r2SCAN gives KLa2NbO6 (space group C2/m) a 4d orbital population per Nb atom (occupied states) of 2.6, a centroid of the occupied Nb 4d PDOS (E_VBM = 0) of -3.11 eV, a 2p orbital population per O atom (occupied states) of 4.8 and a centroid of the occupied O 2p PDOS (E_VBM = 0) of -1.59 eV.
r2SCAN predicts that LaCe2RhPd2Pb3 (space group #38) has a 6s orbital population per Pb atom (occupied states) of 1.5, a centroid of the occupied Pb 6s PDOS (E_F = 0) of -8.87 eV, a 6p orbital population per Pb atom (occupied states) of 2.6 and a centroid of the occupied Pb 6p PDOS (E_F = 0) of -2.34 eV.